Calculated properties

Within DFT (PBEsol), hexagonal FeAl3N4 [P6_3mc, hexagonal] is found to have a K0 of 195 GPa.
Within r2SCAN+rVV10, a (0001)-oriented rhombohedral Pt2Se3 surface [R-3m, rhombohedral] is found to have a work function Φ of 5.18 eV.